Computed values

DFT-r2SCAN predicts that MnNiV2O7 (C2) (-4.5% uniaxial strain along [001]) (remark: not the ground state) has a longest distance from Ni to its first shell of neighbours of 2.058 Å and a mean transverse strain of 2.095 %.

DFT-r2SCAN gives La4NiO8 (Cmmm) (+1% uniaxial strain along [001]) a longest distance from Ni to its first shell of neighbours of 2.000 Å and a mean transverse strain of -0.307 %.